Crystal & Space group & Case & Method & Remark & Result \\
\hline
Cu at the (11$\bar{2}$1)[1$\bar{1}$00] symmetric tilt boundary in hexagonal close-packed Ru & - & substitutional solute on the Ru site, 4.77 atoms nm⁻² & r²SCAN + Landauer transport & this method missed its lab check on pure metals' clean boundaries; may not be converged & specific resistance added to the clean boundary's 0.179 fΩ m²; specific resistance 0.575 fΩ m²; mean electron reflection probability 47.5 %; Landauer conductance per area 0.8258 ×10¹⁵ S/m² \\
reaction Mo((CH3)3CN)2(N(CH3)2)2* → Mo((CH3)3CN)2(N(CH3)2)* + N(CH3)2* on Mo(110) precovered with 9.1 H per nm² & - & slab cell with a surface area of 1.75 nm² & harmonic transition-state theory on RPBE//rev-vdW-DF2 & may be too fast, as any rise to the separated fragments isn't counted; the reactant is unbound in this method, so this means little & log10 of the forward rate constant in s⁻¹ (200 °C) 6.5; log10 of the forward rate constant in s⁻¹ (300 °C) 7.7; log10 of the forward rate constant in s⁻¹ (400 °C) 8.5 \\
monoclinic HfO$_2$ & No. 14 & silicon-copper pair (Si$_\text{Hf}$–Cu$_\text{i}$), charge -1, C1 symmetry, local vibrational mode: the highest of 2, mainly a stretch of O-Si & r2SCAN & its lab check passed, but had no case like this; may lie within the host's longitudinal optical band & harmonic wavenumber 861 cm-1; harmonic wavenumber (³⁰Si in place of ²⁸Si at the defect's Si) 856 cm-1 \\
a-Si$_3$N$_4$ surface bearing 4.3 NH$_2$ groups and 4.3 NH groups per nm² & - & reaction Mo(CO)6 → MoC6O6(NH2)* (in which the surface's Si-N bond parts, with what it took from the surface in brackets) at a full inhibitor layer of pivalic acid (bound by tBuCOOH + NH2* → C5H9O2* + NH3; 3.4 per nm²), less one molecule per cell,, in-plane cell area 1.16 nm² & HSE06-D3(BJ)//r²SCAN+rVV10 & not checked against measurements; its edge-sharing tetrahedra may be unusually reactive; one patch of a glass that a learned potential made; the slab has a lower form & transition-state energy (relative to the separated reactants) 1.89 eV; activation barrier (from the adsorbed state) 2.55 eV; shift of the transition-state energy by the inhibitor (inhibited less uninhibited surface, each at its best site) 1.01 eV; reaction energy (from the separated reactants to the adsorbed products) 0.56 eV \\
isolated neutral Sr–Y atom pair & - & spin-polarized (unrestricted), lowest state found & scalar-relativistic r²SCAN & - & net number of unpaired spins (0.3 Å apart) 3; net number of unpaired spins (0.35 Å apart) 1; net number of unpaired spins (0.4 Å apart) 1; net number of unpaired spins (0.45 Å apart) 1; net number of unpaired spins (0.5 Å apart) 3; net number of unpaired spins (0.6 Å apart) 3 \\
the gas-phase dissociative electron attachment e⁻ + MoO2Cl2(py) → MoOCl2(py)⁻ + O & - & py: pyridine & r²SCAN-D4//ωB97X-D3(BJ) & not checked against measurements & thermochemical threshold energy at 0 K 4.08 eV \\
amorphous In-Ga-Zn oxide (In:Ga:Zn = 1:3:6) & - & Ga atom (bonded to 5 O; 3.04 Å from the defect) at interstitial H (charge -1; as a hydroxyl; nearest metals Zn at 2.5 Å, Zn at 2.5 Å, Zn at 2.6 Å, Zn at 2.8 Å and Zn at 3.0 Å) & r2SCAN & not checked against measurements; a learned potential made the glass; it may ionize in a larger cell; metals trap two of the electrons, and in HSE06 such forms are almost never as stable as charge +1; without the cell's charged background, about 0.2 eV higher per unit of positive charge; with the core hole its sign may differ & initial-state Ga 1s binding-energy shift (relative to its element's mean in the defect-free film) 0.11 eV; initial-state Ga 1s binding-energy shift (relative to the same atom without the defect) 0.12 eV \\
aqueous species Ce(C$_5$H$_7$O$_2$)(OH)(H$_2$O)$_5$⁺ & - & dodecahedral, doublet, ligand bound by 2 carbonyl O; ligand, in any protonation state: acetylacetonate & B3LYP-D4/C-PCM with no outer waters & - & O-H bond length of the most positive H 0.970 Å; zero-point energy 627.1 kJ/mol; coordination number of Ce 8 \\
the gas-phase ion-pair formation e⁻ + MoCl5(SH) → MoCl4(SH)⁺ (as loosely held pieces) + Cl⁻ + e⁻ & - & - & ωB97M-V//ωB97X-D3(BJ) & not checked against measurements & thermochemical threshold energy at 0 K 5.54 eV \\
SiBr$_3$Cl* dissociation into SiBr$_3$* and Cl* on the Si-terminated C49-TiSi$_2$(021) surface (a < c < b) & - & - & rev-vdW-DF2 & not checked against measurements & reaction energy (each species adsorbed separately) -1.27 eV \\
α-cristobalite SiO$_2$(101) with 4.9 ≡Si-OH per nm² (one OH per surface Si bearing it) & - & etch step (*NH)2(*O)SiF + HCl(g) → (*NH)(*O)SiClF···*NH2 (HCl adding across the Si-N back bond; NH in place of two of the site's O neighbours), 1.63 nm² slab cell & ωB97M-V//r²SCAN+rVV10 with a CCSD(T) cluster correction & r2SCAN+rVV10 missed its lab check on barriers; the saddle covers only part of the step & activation barrier (from the adsorbed state) 0.61 eV; transition-state energy (relative to the separated reactants) 0.35 eV; reverse barrier 0.25 eV \\
SiCl$_3$F adsorbed on the (110) facet of tetragonal-phase MoSi$_2$ terminated by molybdenum and silicon & - & - & RPBE//rev-vdW-DF2 & the same calculation in rev-vdW-DF2 missed its lab check on binding energies & harmonic free energy of adsorption at 10 Pa (200 °C) 0.86 eV; harmonic free energy of adsorption at 10 Pa (300 °C) 1.11 eV; harmonic free energy of adsorption at 10 Pa (400 °C) 1.36 eV \\